First-principles data

When CIN in R3m, no. 160 is calculated with rVV10, the hole eff. mass (directional harmonic avg.) is 2.116 m0.
We ran LDA on rosiaite-type O6PbSb2 (P = 7.5 GPa) and found that its hole eff. mass (directional harmonic avg.) is 0.695 m0.
We ran LDA on 15R-ZnS in R3m (+3% biaxial strain in the (0001) plane) and found that its hole eff. mass (directional harmonic avg.) is 0.386 m0, its strain energy per atom is 16.63 meV atom⁻¹ and its mean in-plane stress σ_∥ (positive = tensile) is 4.499 GPa. Experiment gives unstrained ZnS (phase not stated) a hole mass of 0.59 m_e.
We ran r2SCAN on As2Ba5OSe in P4/mmm, no. 123 and found that its hole eff. mass (directional harmonic avg.) is 0.338 m0 and its median optical transition energy is 4.014 eV.
We ran HSE06+D3 on C8H10ClNO in P-1 (remark: doubtful) and found that its hole eff. mass (directional harmonic avg.) is 2.313 m0.
We ran LAK on O4PbW in I41/amd, no. 141 and found that its hole eff. mass (directional harmonic avg.) is 0.767 m0.
We ran LDA on ordered AlSe0.5S0.5 in Cm, no. 8 and found that its hole eff. mass (directional harmonic avg.) is 0.479 m0.
When F6Se in Im-3m, no. 229 (P = 6 GPa) is calculated with rev-vdW-DF2 (remark: doubtful), the hole eff. mass (directional harmonic avg.) is 4.558 m0.
When Br2I2Sn in C2/c, no. 15 (P = 2 GPa) is calculated with LDA (remark: doubtful), the hole eff. mass (directional harmonic avg.) is 1.312 m0.
We ran r2SCAN+rVV10 on Hf2S4Se2Sn in P3m1, no. 156 (P = 2 GPa) and found that its hole eff. mass (directional harmonic avg.) is 0.335 m0.
We ran r2SCAN on TlRbLa2O4 in P-6m2 (remark: doubtful) and found that its hole eff. mass (directional harmonic avg.) is 1.949 m0.
When NbO4Sc in Cmmm, no. 65 is calculated with HLE16, the hole eff. mass (directional harmonic avg.) is 2.720 m0.
When As3Ga4InP2 in Imm2, no. 44 is calculated with PBEsol, the hole eff. mass (directional harmonic avg.) is 0.312 m0.
When ordered In0.4Ga0.6P in Cm, no. 8 (+2.4% uniaxial deformation along [010], cell otherwise fixed) is calculated with r2SCAN, the hole eff. mass (directional harmonic avg.) is 0.231 m0, the strain energy per atom is 5.558 meV atom⁻¹ and the axial stress under uniaxial loading (tensile positive) is 3.344 GPa.
We ran PBEsol on Rh4As4Te3Se in R3 and found that its hole eff. mass (directional harmonic avg.) is 0.286 m0.
When AsCa2I in P3m1, no. 156 (under +3.38% shear between [0001] and [1-100]) is calculated with PBEsol (remark: doubtful), the hole eff. mass (directional harmonic avg.) is 1.003 m0.